formula & functional & remark & energy of formation from CH$_{4}$(g) and H$_{2}$(g) [eV] \\
\hline
CCHCHC(C)CHC* on Ru(0001) & rev-vdW-DF2 & this method missed its lab check & 6.51 \\